Calculated properties

Formula & Symmetry & Theory & Electronic DOS in a window of about ±0.4 eV centered on the Fermi energy [states/eV per atom] \\
\hline
PdAgCu4Sn2 & Pm, monoclinic & SG4 & 0.313 \\